Computed values

r2SCAN+rVV10 predicts that the reaction NH2* + HCOOH → O2CH* + NH3 on amorphous Si3N4 with 4.3 NH2 and 4.3 NH per nm² (1.16 nm² cell) (remark: not checked against measurements; its edge-sharing tetrahedra may be unusually reactive; one patch of a glass that a learned potential made; the slab has a lower form) has a reaction energy to the adsorbed products, relative to the separated reactants of -0.76 eV, a net reaction energy with reactants and products at infinite separation of -0.45 eV, an overall energy change from isolated reactants to isolated products (with annealing of the surface) of -0.59 eV and a byproduct desorption energy, E_des of 0.31 eV.
HSE06 on r2SCAN+rVV10 geometries predicts that an antiparallel ZrS₂/GaSe heterobilayer with AbbA BaC stacking (ZrS₂ on top) (site letters run upward, cations lowercase and anions uppercase, layers constrained to equal in-plane lattice constants) (remark: not checked against measurements) has a VB maximum position w.r.t. the vacuum above the slab (at 0.17 of the Γ→K segment) of -6.311 eV, a projected weight of the highest-energy valence band state on layer 1 from the bottom of 92 %, a projected weight of the highest-energy valence band state on layer 2 from the bottom of 8 %, a CBM at M vs. vacuum (top surface) of -5.042 eV, a layer 1 contribution to the CBM (layers counted from the bottom) of 1 % and a layer 2 contribution to the CBM (layers counted from the bottom) of 99 %.